Calculations on ZrTi₃Pb₂O₄ in Amm2, #38 with MACE-MPA-0 (machine-learned potential) yield an E_form of -1.95 eV per atom.
Calculations on LaSeO₃F in P-1, #2 with DFT-PBEsol yield an E_form of -2.41 eV per atom.
With hybrid DFT (HSE06), we obtain for Co₃In₂Ge in Cmmm, #65 an E_form of 0.32 eV per atom.
With GAM, we obtain for Y3Zn2Si in P4/mmm an E_form of -0.26 eV per atom.
With SevenNet-0 (machine-learned potential), we obtain for NbRh₂ in P6₃/mmc, #194 an E_form of -0.46 eV per atom.
With PET-MAD-S 1.6 (machine-learned potential), we obtain for La₂YCd₃ in P-3m1, #164 an E_form of -0.37 eV per atom.
Calculations on Li₂PbGeSe₂S₂ in Fmm2, #42 with PET-OMAD-S (machine-learned potential) yield an E_form of -0.78 eV per atom.
With SOGGA11, we obtain for Sc₆TeO₁₂ in R-3, #148 an E_form of -2.64 eV per atom.
With optB86b-vdW, we obtain for LiPbCl₃ in Pm, #6 an E_form of -1.56 eV per atom.
With DFT-PBEsol, we obtain for CdAgRhH6 in F-43m an E_form of 0.02 eV per atom.
With DFT (r2SCAN), we obtain for Zn2SnSiAs4 in I-42m an E_form of -0.26 eV per atom.
Calculations on argentous oxide in P4₂/mnm, #136 with DFT-PBEsol yield an E_form of 0.06 eV per atom. In the lab, Ag2O (Pn-3m) shows a formation enthalpy of -30.6 kJ/mol (298 K).
With DFT (r2SCAN), we obtain for HfNbMn₂ in P4/mmm, #123 an E_form of 0.00 eV per atom.
With DFT (r2SCAN), we obtain for Cd4SeS2Te in Cm an E_form of -0.71 eV per atom.
Calculations on AuHg₂GaS₄ in I-42m, #121 with hybrid DFT (HSE06) yield an E_form of -0.35 eV per atom.
Calculations on ZnGaAlS₄ in I-4, #82 with hybrid DFT (HSE06) yield an E_form of -1.02 eV per atom.